Simulation summary

r²SCAN gives the (31-41) twin boundary in hcp Hf (remark: this method missed its lab check) an E_GB of 0.813 J/m² and an interfacial excess volume per unit area of 0.13 Å.